At the r2SCAN+SOC level, a (100) slab of TiRuO<sub>4</sub> (P-42<sub>1</sub>m, #113) (9.3 Å thick film) shows a calculated bandgap of 0.00 eV.
At the HSE06@PBE level, a two-dimensional (2D) nanosheet of Hf<sub>2</sub>ZrS<sub>4</sub>Te<sub>2</sub> (C2/m, #12) (2-layer slab) shows an electron affinity (EA) of 4.65 eV.
At the DFT-r2SCAN level, Sb at the Ge position (SbGe) (site 1 of 3) in ordered Sn<sub>0.5</sub>Ge<sub>0.5</sub> (P3m1, #156) (1-in-12 replacement) shows an energy of substitution of 0.28 eV.
At the PW91 level, a sheet of GeBiSbSe4 (R3m) (1 layer) (remark: doubtful: so small a gap may close between the k-points) shows a calculated bandgap of 0.02 eV.
At the DFT-PBE level, a 2D sheet of CdHfCl6 (R3, #146) (1-layer-thick film) shows an ionization energy of 8.02 eV.
At the DFT-r2SCAN level, the (010) surface of InGaAlP3 (Imm2) (4.0 Å film) shows a calculated minimum vertical band gap of 2.058 eV.
According to DFT-PBE, Ga<sub>2</sub>Se<sub>2</sub>S (P1, #1) has a ΔH<sub>f</sub> of -0.61 eV per atom.
According to DFT-PBE, Co<sub>2</sub>NiSi<sub>6</sub> (I4/mmm, #139) has a V/N of 12.9 Å^3/atom.
At the optB88-vdW level, HfZrSe<sub>2</sub>Te<sub>2</sub> (P2/m, #10) shows a DOS near E<sub>F</sub> (about ±0.4 eV) of 0.224 states/eV per atom.
At the rev-vdW-DF2 level, a sheet of SnSb2Te4 (R-3m) (1 layer) shows a cleaving energy of 0.37 J/m2.
According to DFT-PBE, a (010) slab of CrFeTe<sub>2</sub> (Imm2, #44) (5.7 Å thick film) has a workfunction of 4.64 eV.
At the DFT-PBE level, a (10-10) slab of TiMoN<sub>2</sub> (P-3m1, #164) (9.9 Å thick film) shows a DOS near E<sub>F</sub> (about ±0.2 eV) of 0.446 states/eV per atom.
At the PBE+D3(BJ) level, a two-dimensional (2D) nanosheet of tellurobismuthite (bismuth telluride) (1-layer) shows an average electron effective mass of 0.09 m₀.
According to HSE06@PBE, a (001) film of ZrO2 (about 8 Å thick, with Sn for the outermost Zr) has an electron affinity (EA) of 4.14 eV.
At the DFT-PBEsol level, Cd at the Li position (CdLi) in Li<sub>2</sub>O (lithium oxide) (R-3m, #166) (+1.6% biaxial strain in the (111) plane, 1/16 doping) (remark: doubtful: the moment doesn't fit the electron count, so bands are partly filled on this k-mesh) shows a net spin magnetic moment per cell of 0.532 μ_B and a largest atomic spin magnetic moment of 0.086 μ_B.
According to DFT-PBEsol, TaTiZnSi (Fmmm, #69) has a Ta–neighbour distance averaged over the 12 closest atoms of 2.760 angstrom.